DFT results

* rock-salt MgS [Fm-3m]: DFT-r2SCAN harmonic average of the effective mass of holes over crystal directions 0.527 m0, maximum zone-centre vibrational frequency of the computational cell 309.5 cm^-1
* rhombohedral SbScSe₂Te [R3m], ultrathin sheet, 1-layer: PBE+D3(BJ) harmonic average of the effective mass of holes over crystal directions 0.212 m0
* cubic LuNi₄Sb₄Y₃ [P-43m]: DFT-PBEsol (remark: doubtful: the gap is so narrow that the bands may be inverted) harmonic average of the effective mass of holes over crystal directions 0.252 m0
* rhombohedral AlGaInO₆Sc [R3]: DFT-r2SCAN (remark: doubtful) harmonic average of the effective mass of holes over crystal directions 2.000 m0
* hexagonal H₆LaO₆Y [P-6]: DFT (LDA) harmonic average of the effective mass of holes over crystal directions 0.970 m0
* hexagonal ordered GaTe₀.₅Se₀.₅ [P6₃mc], ultrathin sheet, 2 ML: GLLB-SC harmonic average of the effective mass of holes over crystal directions 0.210 m0
* orthorhombic ordered W₀.₅Mo₀.₅Se₂ [Pmma], ultrathin sheet, 1-layer: DFT-r2SCAN harmonic average of the effective mass of holes over crystal directions 0.531 m0
* tetragonal CNa₂SeZn₂ [P4mm]: DFT-PBEsol harmonic average of the effective mass of holes over crystal directions 0.761 m0
* PbSiN2 [P3m1]: DFT (LDA) harmonic average of the effective mass of holes over crystal directions 0.437 m0
* TiGeSi2O8 [C2]: AM05 harmonic average of the effective mass of holes over crystal directions 2.551 m0
* monoclinic La₂OS₂ [P2₁/c]: PBE+D3(BJ) (remark: doubtful) harmonic average of the effective mass of holes over crystal directions 0.895 m0
* tetragonal CdCuS₄ScZn [I-4]: DFT-PBEsol (remark: doubtful) harmonic average of the effective mass of holes over crystal directions 2.339 m0
* monoclinic F₂H₄N₂Sn [C2/m]: r²SCAN+D3(BJ) (remark: doubtful) harmonic average of the effective mass of holes over crystal directions 0.982 m0
* tetragonal AsO₅Ta [P4/nmm]: DFT-r2SCAN (remark: doubtful) harmonic average of the effective mass of holes over crystal directions 2.872 m0
* monoclinic Al₄AsGa₂P₂Sb₃ [Pm]: DFT-PBEsol harmonic average of the effective mass of holes over crystal directions 0.172 m0, polycrystalline shear modulus in the Voigt-Reuss-Hill approximation 35.68 GPa, Hill-averaged Young's modulus 90.24 GPa, maximum zone-centre vibrational frequency of the computational cell 407.8 cm^-1, mixing enthalpy with respect to Pm Ga₂Al₄As₃Sb₃ and Pm Ga₂Al₄P₃Sb₃ 2.344 meV/atom, VRH Poisson's ratio 0.265
* hexagonal MoTe₂, ultrathin sheet, 3 ML: DFT-r2SCAN (remark: doubtful) harmonic average of the effective mass of holes over crystal directions 1.776 m0
* orthorhombic ordered Mg₀.₈Cd₀.₂O [Immm]: DFT-PBE harmonic average of the effective mass of holes over crystal directions 1.832 m0
* monoclinic N₄OSSi₂Ti₂ [Cm]: DFT-PBE (remark: doubtful) harmonic average of the effective mass of holes over crystal directions 1.253 m0
* tetragonal Ba₃H₁₂Li₂Na₂Sr [P-4m2]: DFT-PBE (remark: doubtful) harmonic average of the effective mass of holes over crystal directions 0.446 m0
* monoclinic Hf₂S₆Zr [C2/m], ultrathin sheet, 1-layer: vdW-DF-cx harmonic average of the effective mass of holes over crystal directions 0.253 m0
* triclinic ordered TiBr₁.₅Cl₂.₅ [P1]: PBE+D3(BJ) (remark: doubtful) harmonic average of the effective mass of holes over crystal directions 3.418 m0
* Sn3Si5 [P-43m]: DFT-PBEsol harmonic average of the effective mass of holes over crystal directions 0.148 m0, polycrystalline shear modulus in the Voigt-Reuss-Hill approximation 42.18 GPa, Hill-averaged Young's modulus 104.7 GPa, maximum zone-centre vibrational frequency of the computational cell 428.5 cm^-1, enthalpy of mixing ΔH_mix with respect to pure Fd-3m silicon and Fd-3m tin 132.7 meV/atom
* orthorhombic Cd₂MgTe₅Zn₂ [Imm2]: PBE+D3 harmonic average of the effective mass of holes over crystal directions 0.233 m0
* Bi2S3 [C2/m]: GLLB-SC harmonic average of the effective mass of holes over crystal directions 1.559 m0